MgY2CoC [P4/mmm], Pd-for-Co substitution, on 1 of 6 sublattice sites | optPBE-vdW | density of states N(E) averaged over approximately E_F ± 0.4 eV 0.632 states/eV per atom